We ran DFT (PBEsol) on AlGaP2 (P-4m2) and found that its elastic constant C33 is 131.1 GPa and its elastic constant C44 is 62.88 GPa.
We ran DFT (PBE) on CuPt-ordered Ga2PAs (R3m) (on the lattice of Al2PAs) and found that its elastic constant C33 is 147.6 GPa, its elastic constant C44 is 40.80 GPa, its Poisson's ratio (Hill) is 0.230, its polycrystalline longitudinal sound velocity is 5.334 km/s, its S-wave velocity of the polycrystalline material is 3.159 km/s and its elastic Debye temperature θ_D is 370.9 K.
When Na2TaNbO6 (P4/mmm) is calculated with DFT (PBEsol), the elastic constant C33 is 454.8 GPa, the elastic constant C44 is 77.76 GPa, the Poisson's ratio (Hill) is 0.264, the polycrystalline longitudinal sound velocity is 7.901 km/s, the S-wave velocity of the polycrystalline material is 4.474 km/s and the elastic Debye temperature θ_D is 641.9 K.
When N8Si5Ti (I-4) is calculated with DFT (LDA), the elastic constant C33 is 309.9 GPa, the elastic constant C44 is 153.5 GPa and the Poisson's ratio (Hill) is 0.322.
When InLu3N4 (I4/mmm) is calculated with DFT (PBEsol), the elastic constant C33 is 336.2 GPa, the elastic constant C44 is 131.4 GPa, the Poisson's ratio (Hill) is 0.212, the polycrystalline longitudinal sound velocity is 5.640 km/s, the S-wave velocity of the polycrystalline material is 3.408 km/s and the elastic Debye temperature θ_D is 477.1 K.
We ran r2SCAN+rVV10 on HfSnTe4 (P-3m1) and found that its elastic constant C33 is 26.84 GPa, its elastic constant C44 is 7.65 GPa and its Poisson's ratio (Hill) is 0.267.
When Janus SSeSn is calculated with PBE+D3(BJ), the elastic constant C33 is 31.15 GPa and the elastic constant C44 is 10.96 GPa.
We ran DFT (r2SCAN) on In3P2As (P3m1) and found that its elastic constant C33 is 122.7 GPa, its elastic constant C44 is 28.33 GPa, its Poisson's ratio (Hill) is 0.285, its empirical-model Hv is 4.891 GPa, its polycrystalline longitudinal sound velocity is 4.642 km/s and its S-wave velocity of the polycrystalline material is 2.545 km/s.
We ran DFT (PBE) on SeTeZn2 (R3m) and found that its elastic constant C33 is 94.99 GPa, its elastic constant C44 is 21.49 GPa, its Poisson's ratio (Hill) is 0.288, its polycrystalline longitudinal sound velocity is 3.938 km/s, its S-wave velocity of the polycrystalline material is 2.149 km/s and its elastic Debye temperature θ_D is 239.8 K.
We ran PBEsol+D3 on rhombohedral CsGeCl3 (R3m) (on the lattice of CsGeBr3) and found that its elastic constant C33 is 18.86 GPa, its elastic constant C44 is 10.98 GPa, its Poisson's ratio (Hill) is 0.142, its polycrystalline longitudinal sound velocity is 2.570 km/s, its S-wave velocity of the polycrystalline material is 1.660 km/s and its elastic Debye temperature θ_D is 169.9 K.
When wurtzite AlSb (P63mc) is calculated with DFT (PBEsol), the elastic constant C33 is 110.9 GPa and the elastic constant C44 is 22.81 GPa.
When cesium germanium triiodide (R3m) is calculated with DFT (PBEsol), the elastic constant C33 is 23.99 GPa, the elastic constant C44 is 11.07 GPa, the Poisson's ratio (Hill) is 0.247, the polycrystalline longitudinal sound velocity is 2.518 km/s, the S-wave velocity of the polycrystalline material is 1.459 km/s and the elastic Debye temperature θ_D is 141.1 K.